Calculated properties

Task: estimate the DFT-r2SCAN result for an O atom (bonded to 3 In; 3.65 Å from the defect) at an O vacancy with one H 2.6 Å away (charge -1; as H on metal; the missing O was bonded to 3 In; the metals nearest to the vacant site are In at 1.9 Å, In at 2.2 Å, In at 2.3 Å, In at 2.9 Å and Zn at 3.2 Å) in amorphous phase of In-Ga-Zn-O with 10:1:1 cation stoichiometry (remark: not checked against measurements; a learned potential made the glass; it may ionize in a larger cell; metals trap two of the electrons, and in HSE06 such forms are almost never as stable as charge +1; without the cell's charged background, about 0.2 eV higher per unit of positive charge; with the core hole its sign may differ).
Answer: initial-state O 1s core-level binding energy shift relative to the O average in the defect-free film -0.16 eV and O 1s binding energy shift in the initial-state approximation, relative to the same atom without the defect -0.04 eV

Task: estimate the DD-PBE0 on HSE06 geometries result for Li_{Al}-Hf_{Al} in wurtzite AlN in P63mc (charge +1, spin 1, about Cs symmetry, nucleus: Li with 4 N at 1.93 to 2.14 Å, part of the defect, 2.14 Å from the atom with the most spin).
Answer: isotropic HFCC of ⁷Li 6.52 MHz, lithium-7 axial hyperfine parameter (A∥ − a_iso)/2 -1.98 MHz, quadrupole coupling constant χ(⁷Li) 0.28 MHz and net spin within the atom's Voronoi cell 0.087 electrons

Q: What does RPBE//r²SCAN+rVV10 give for the etch step CF3I(g) → CF3 (on 1 O and 1 Ti) + I (on 1 Ti) (CF3I breaking its C-I bond) on clean anatase TiO2(101) surface (computational cell spanning 1.16 nm² in the surface plane) (remark: not checked against measurements)?
A: The activation energy E_a with respect to the adsorbed reactant state is 2.26 eV, the transition-state energy relative to the separated reactants is 2.51 eV, the E_a (reverse) is 2.55 eV and the overall energy barrier (largest rise from any state to a later one) is 2.51 eV.

Task: estimate the r²SCAN+rVV10 result for one Ar atom in amorphous MgAl2O4 (at one cell's bottleneck, in a ring of 4 Al, 1 Mg and 5 O atoms, centred 1.57 Å from the nearest atom of the undisturbed glass, closest contact Ar to O 2.48 Å, at the transition state) (remark: a learned potential made the glass; bonds of the glass change; a lower path may be missing).
Answer: highest harmonic frequency of the guest (host atoms fixed) 320 cm^-1 and 2nd highest harmonic frequency from the guest-only partial Hessian 230 cm^-1

Task: estimate the DFT-r2SCAN result for Fe migration by the interstitial mechanism in TaC in Fm-3m.
Answer: Bader charge on Fe in the most stable configuration 0.17 e, Fe magnetic moment in the lowest-energy configuration 0 μ_B, relaxation volume in the lowest-energy state 15.5 Å3, shortest Fe-C distance in the lowest-energy state 1.93 angstrom and shortest Fe-Ta distance in the lowest-energy state 2.26 angstrom

Q: What does DFT-r2SCAN give for Pt interstitial migration in β-SiC (path: the lowest for long-range travel, charge +2) (remark: not checked against measurements)?
A: The migration energy is 2.31 eV.

Task: estimate the HSE06 ΔSCF on r²SCAN+rVV10 geometries result for an F atom (bonded to C; one of 6 alike) of intact adsorbed hexafluoroacetylacetone (enol) on hydroxylated wurtzite ZnO(0001), with 5.6 bridging OH per nm² (coverage 0.92 per nm²) (remark: not checked against measurements; the slab has an unscreened polarization field; a bond of the surface opens).
Answer: core-level F 1s binding-energy shift relative to F bonded to C in gaseous Hhfac, a mean over 6 such atoms -3.32 eV

Task: estimate the RPBE on rescaled rev-vdW-DF2 geometries result for Zr in place of one Ru atom 0.8 Å below the stepped Ru(10-15) surface (remark: the same calculation in rev-vdW-DF2 missed its lab check on pure metals).
Answer: substitutional energy of Zr at the Ru site (μ_Zr and μ_Ru from the pure solids) -1.62 eV and solute segregation energy (zero at the corresponding site 3.9 Å deep, negative where this site is more stable) -1.03 eV

Q: What does RPBE on r²SCAN geometries give for dissolved Pt in W in Pm-3n (remark: the same calculation in r2SCAN missed its lab check on differences between solutes)?
A: The equilibrium activation energy for diffusion by the vacancy mechanism, relative to its most stable site is 6.45 eV.

Q: What does DFT-r2SCAN give for Be on Ga's site next to Cl on O's site in β-Ga2O3 in C2/m (in its lowest form at each charge) (remark: not checked against measurements)?
A: The defect relaxation volume in charge state +1 at E_F = E_VBM is 2.8 Å3 and the relaxation volume (charge state +1, electron reservoir at the CBM) is 10.0 Å3.

Task: estimate the G0W0@ωB97X-D3(BJ)//ωB97X-D3(BJ) result for gaseous H2O2 (name: hydrogen peroxide).
Answer: binding energy of occupied level 1 counted down from the HOMO, degenerate levels counted once 11.6 eV, binding energy of occupied level 2 counted down from the HOMO, degenerate levels counted once 12.8 eV, binding energy of occupied level 3 counted down from the HOMO, degenerate levels counted once 15.6 eV, binding energy of occupied level 4 counted down from the HOMO, degenerate levels counted once 17.7 eV and binding energy of occupied level 5 counted down from the HOMO, degenerate levels counted once 18.8 eV

Q: What does r²SCAN on HSE06 geometries give for Cu_{i}-Ga_{Si} in alpha-quartz SiO2 (charge +1, spin 1/2, about C1 symmetry, nucleus: O with 2 Si at 1.63 to 1.64 Å, 2.67 Å from the atom with the most spin) (remark: in a test radical the isotropic part was over 25% off the all-electron value)?
A: The isotropic part of the ¹⁷O hyperfine tensor is -11.8 MHz and the A_dip(¹⁷O) (A∥ = A_iso + 2A_dip) is -3.06 MHz.